Simulation summary

crystal	case	functional	remark	height of the central anion above the average metal height at s = 0.32 Å [Å]	height of the central anion above the average metal height at s = 0.65 Å [Å]	height of the central anion above the average metal height at s = 0.98 Å [Å]	height of the central anion above the average metal height at s = 1.31 Å [Å]	height of the central anion above the average metal height at s = 1.64 Å [Å]	height of the central anion above the average metal height at s = 1.95 Å [Å]
an α-In2Se3-type monolayer of GaInS3 (S-Ga-S-In-S from the bottom)	the polar form is the one with its fourfold metal below, uniform polarization reversal at fixed lattice, starting with the fourfold metal below and sixfold above, s is the path length over all atoms	r2SCAN+rVV10	not checked against measurements	0.26	0.23	0.19	0.14	0.07	0.00